Crystal; Symmetry; Method; Mixing enthalpy with respect to Cm Cd2SSe and Cm Zn2SSe [meV per atom]
ZnCd3S2Se2; Cm; rev-vdW-DF2; 14.66